Computed values

Q: What does HSE06 on r²SCAN geometries give for an In atom (bonded to 5 O at 2.09 to 2.22 Å) in melt-quenched amorphous InGaZnO$_{4}$ (quench rate 3 K/ps) (defect-free, melt-quenched sample 7) (remark: such values missed their lab check, which had only other elements; a learned potential made the glass)?
A: The ¹¹⁵In quadrupolar coupling constant C_Q is 136 MHz.